one Fe atom on free-standing monolayer 1H-MoSe2 with a vacancy of one Mo and all its six Se neighbours was studied in rev-vdW-DF2 on r2SCAN+rVV10 geometries (remark: not checked against measurements; the empty opening is metastable; assumes that the spin changes freely; leaving the opening costs more; a lower state that displaces an atom of the sheet isn't counted), where its penetration barrier through the sheet from the most stable site equals 0.51 eV.